{"formula": "Ti4O5", "sg": "I4/m, no. 87", "case": "compare: mixture", "xc": "DFT (PBEsol)", "volume calculated with the PBEsol functional [Å^3/atom]": 9.81, "E_form at the PBEsol level [eV atom⁻¹]": -2.842}
{"formula": "TaNbB4", "sg": "Pmmm", "case": "compare: mixture", "xc": "DFT (PBEsol)", "volume calculated with the PBEsol functional [Å^3/atom]": 9.06, "E_form at the PBEsol level [eV atom⁻¹]": -0.755}
{"formula": "Ni3CdZn2", "sg": "P4/mmm, no. 123", "case": "compare: mixture", "xc": "DFT (PBEsol)", "volume calculated with the PBEsol functional [Å^3/atom]": 12.43, "E_form at the PBEsol level [eV atom⁻¹]": -0.169}
{"formula": "MgGa3Ge", "sg": "P4/nmm, no. 129", "case": "compare: mixture", "xc": "DFT (PBEsol)", "volume calculated with the PBEsol functional [Å^3/atom]": 18.74, "E_form at the PBEsol level [eV atom⁻¹]": -0.031}